DFT results

At the r2SCAN level, MoNi<sub>3</sub> (Pm-3n, no. 223) shows a G<sub>H</sub> of 46.59 GPa, an aggregate Young's modulus Y (VRH) of 131.6 GPa, a relative energy E<sub>rel</sub> (reference: Pmmn structure) of 58.30 meV per atom and a Poisson's ratio (Voigt–Reuss–Hill average) of 0.412.
At the PET-OMAD-S (machine-learned potential) level, LaCu<sub>5</sub> (F-43m, no. 216) shows a G<sub>H</sub> of 32.48 GPa, an aggregate Young's modulus Y (VRH) of 88.31 GPa, an elastic stiffness c11 of 145.4 GPa, an elastic stiffness c12 of 84.21 GPa, an elastic stiffness c44 of 33.82 GPa and a Poisson's ratio (Voigt–Reuss–Hill average) of 0.359.
At the rVV10 level, C<sub>4</sub>H<sub>8</sub>N<sub>10</sub>S<sub>8</sub> (P-1, no. 2) shows a G<sub>H</sub> of 8.29 GPa, an aggregate Young's modulus Y (VRH) of 22.00 GPa and a Poisson's ratio (Voigt–Reuss–Hill average) of 0.327.
At the PET-OMat-S (machine-learned potential) level, FeIr<sub>6</sub>Cu (P4/mmm, no. 123) shows a G<sub>H</sub> of 131.2 GPa, an aggregate Young's modulus Y (VRH) of 342.0 GPa, an elastic stiffness c11 of 408.0 GPa, an elastic stiffness c12 of 220.3 GPa, an elastic stiffness c13 of 231.8 GPa and an elastic stiffness c33 of 422.1 GPa.
According to PET-OMat-S (machine-learned potential), Zr<sub>2</sub>WGe<sub>6</sub> (C222, no. 21) has a G<sub>H</sub> of 85.53 GPa, an aggregate Young's modulus Y (VRH) of 209.0 GPa, a Poisson's ratio (Voigt–Reuss–Hill average) of 0.222, a polycrystalline longitudinal sound velocity of 5.291 km s⁻¹, a polycrystalline transverse sound velocity of 3.162 km s⁻¹ and a Debye temperature from elastic constants of 402.8 K.
According to PET-OMat-S (machine-learned potential), Cs<sub>4</sub>AuH<sub>3</sub> (Fmmm, no. 69) (ordered variant in Fmm2) has a G<sub>H</sub> of 5.18 GPa, an aggregate Young's modulus Y (VRH) of 12.68 GPa, a highest zone-center phonon frequency of the computed cell of 519.1 cm-1, a configurational energy (Pmmm ordering taken as zero) of 1.404 meV per atom, a Poisson's ratio (Voigt–Reuss–Hill average) of 0.224 and a polycrystalline longitudinal sound velocity of 1.920 km s⁻¹.
According to PET-OMAD-S (machine-learned potential), Ta<sub>3</sub>Sb<sub>4</sub> (I4/mmm, no. 139) has a G<sub>H</sub> of 56.61 GPa, an aggregate Young's modulus Y (VRH) of 145.9 GPa, an elastic stiffness c11 of 186.7 GPa, an elastic stiffness c12 of 125.3 GPa, an elastic stiffness c13 of 80.10 GPa and an elastic stiffness c33 of 132.1 GPa.
At the PBEsol level, antifluorite Li<sub>2</sub>S (Fm-3m, no. 225) shows a G<sub>H</sub> of 33.68 GPa, an aggregate Young's modulus Y (VRH) of 79.93 GPa, an elastic stiffness c11 of 86.13 GPa, an elastic stiffness c12 of 20.71 GPa and an elastic stiffness c44 of 34.34 GPa.
According to SevenNet-0 (machine-learned potential), LiRhCo<sub>2</sub>C (P4/mmm, no. 123) has a G<sub>H</sub> of 47.69 GPa, an aggregate Young's modulus Y (VRH) of 129.4 GPa, an elastic stiffness c11 of 256.5 GPa, an elastic stiffness c12 of 87.66 GPa, an elastic stiffness c13 of 79.47 GPa and an elastic stiffness c33 of 364.4 GPa.
According to PET-OMat-S (machine-learned potential), Eu2Pd2Al (Fdd2) has a G<sub>H</sub> of 23.51 GPa, an aggregate Young's modulus Y (VRH) of 62.15 GPa, a Poisson's ratio (Voigt–Reuss–Hill average) of 0.322, a polycrystalline longitudinal sound velocity of 3.398 km s⁻¹, a polycrystalline transverse sound velocity of 1.742 km s⁻¹ and a Debye temperature from elastic constants of 203.3 K.
At the MACE-MPA-0 (machine-learned potential) level, AlPbSb (P-3m1, no. 164) (remark: doubtful: it relaxed to a cell whose proportions differ from the given one's by over 8%) shows a G<sub>H</sub> of 8.49 GPa, an aggregate Young's modulus Y (VRH) of 23.84 GPa, an elastic stiffness c11 of 57.27 GPa, an elastic stiffness c12 of 31.67 GPa, an elastic stiffness c13 of 35.25 GPa and an elastic stiffness c33 of 53.13 GPa.
According to PET-OMat-S (machine-learned potential), Ta<sub>2</sub>Nb<sub>2</sub>TiN<sub>5</sub> (P-6m2, no. 187) has a G<sub>H</sub> of 205.8 GPa, an aggregate Young's modulus Y (VRH) of 505.5 GPa, an elastic stiffness c11 of 580.9 GPa, an elastic stiffness c12 of 170.3 GPa, an elastic stiffness c13 of 139.2 GPa and an elastic stiffness c33 of 737.3 GPa.
According to PBEsol, K<sub>2</sub>NaFeBr<sub>6</sub> (Fm-3m, no. 225) (remark: not the ground state) has a G<sub>H</sub> of 4.92 GPa, an aggregate Young's modulus Y (VRH) of 13.65 GPa, an elastic stiffness c11 of 37.27 GPa, an elastic stiffness c12 of 11.30 GPa, an elastic stiffness c44 of 2.22 GPa and a maximum local spin moment of 3.768 μB.
According to PET-MAD-S 1.6+D3(BJ) (machine-learned potential), Cd<sub>4</sub>BeS<sub>5</sub> (I-4m2, no. 119) has a G<sub>H</sub> of 20.60 GPa, an aggregate Young's modulus Y (VRH) of 56.10 GPa, an elastic stiffness c11 of 97.82 GPa, an elastic stiffness c12 of 37.91 GPa, an elastic stiffness c13 of 60.80 GPa and an elastic stiffness c33 of 99.52 GPa.
At the PET-OMAD-S (machine-learned potential) level, Sc<sub>5</sub>Bi<sub>4</sub>Se (I4/m, no. 87) shows a G<sub>H</sub> of 37.26 GPa, an aggregate Young's modulus Y (VRH) of 94.13 GPa, an elastic stiffness c11 of 142.7 GPa, an elastic stiffness c12 of 38.21 GPa, an elastic stiffness c13 of 19.65 GPa and an elastic stiffness c33 of 155.7 GPa.
At the MACE-MPA-0 (machine-learned potential) level, BaIrPtS<sub>6</sub> (P312, no. 149) shows a G<sub>H</sub> of 5.88 GPa, an aggregate Young's modulus Y (VRH) of 16.91 GPa, an elastic stiffness c11 of 63.28 GPa, an elastic stiffness c12 of 49.85 GPa, an elastic stiffness c13 of 31.17 GPa and an elastic stiffness c33 of 64.06 GPa.
At the PBEsol level, MnSTe (F-43m, no. 216) shows a G<sub>H</sub> of 38.70 GPa, an aggregate Young's modulus Y (VRH) of 98.49 GPa, an elastic stiffness c11 of 113.2 GPa, an elastic stiffness c12 of 51.63 GPa, an elastic stiffness c44 of 45.10 GPa and a Poisson's ratio (Voigt–Reuss–Hill average) of 0.273.
At the rigid-ion Morse (force field) level, MgSc<sub>2</sub>SnO<sub>6</sub> (R3, no. 146) shows a G<sub>H</sub> of 87.51 GPa, an aggregate Young's modulus Y (VRH) of 225.7 GPa, an elastic stiffness c11 of 305.4 GPa, an elastic stiffness c12 of 128.6 GPa, an elastic stiffness c13 of 117.2 GPa and an elastic stiffness c33 of 274.8 GPa.
At the MACE-MPA-0 (machine-learned potential) level, IrCr<sub>2</sub>SbO<sub>8</sub> (Cmmm, no. 65) shows a G<sub>H</sub> of 84.89 GPa, an aggregate Young's modulus Y (VRH) of 222.8 GPa, a Poisson's ratio (Voigt–Reuss–Hill average) of 0.312, a polycrystalline longitudinal sound velocity of 6.737 km s⁻¹, a polycrystalline transverse sound velocity of 3.519 km s⁻¹ and a Debye temperature from elastic constants of 526.7 K.
At the rigid-ion Morse (force field) level, Al<sub>4</sub>SiO<sub>8</sub> (C2/m, no. 12) shows a G<sub>H</sub> of 100.1 GPa, an aggregate Young's modulus Y (VRH) of 258.0 GPa, a Poisson's ratio (Voigt–Reuss–Hill average) of 0.288, a polycrystalline longitudinal sound velocity of 9.603 km s⁻¹, a polycrystalline transverse sound velocity of 5.237 km s⁻¹ and a Debye temperature from elastic constants of 828.8 K.
At the SevenNet-l3i5 (machine-learned potential) level, Pd<sub>3</sub>Cd<sub>7</sub> (Im-3m, no. 229) shows a G<sub>H</sub> of 10.24 GPa, an aggregate Young's modulus Y (VRH) of 29.18 GPa, an elastic stiffness c11 of 82.21 GPa, an elastic stiffness c12 of 55.67 GPa, an elastic stiffness c44 of 8.61 GPa and a Poisson's ratio (Voigt–Reuss–Hill average) of 0.425.
According to PBEsol, 9R Li (R-3m) (remark: doubtful: the result may have an error that comes from the set-up or the analysis) has a G<sub>H</sub> of 4.59 GPa and an aggregate Young's modulus Y (VRH) of 12.38 GPa. Experiment gives Li (bcc, Im-3m) a shear modulus of 4.3 GPa and a Young's modulus of 11.7 GPa.
At the Stillinger-Weber (force field) level, Cd<sub>5</sub>Zn<sub>2</sub>Se<sub>3</sub>Te<sub>4</sub> (R3m, no. 160) shows a G<sub>H</sub> of 24.01 GPa, an aggregate Young's modulus Y (VRH) of 62.05 GPa, an elastic stiffness c11 of 83.47 GPa, an elastic stiffness c12 of 33.47 GPa, an elastic stiffness c13 of 31.40 GPa and an elastic stiffness c33 of 88.49 GPa.
According to MACE-MPA-0 (machine-learned potential), TiNb3C2P2 (P3m1) has a G<sub>H</sub> of 129.8 GPa, an aggregate Young's modulus Y (VRH) of 328.1 GPa, an elastic stiffness c11 of 372.4 GPa, an elastic stiffness c12 of 128.0 GPa, an elastic stiffness c13 of 176.3 GPa and an elastic stiffness c33 of 377.4 GPa.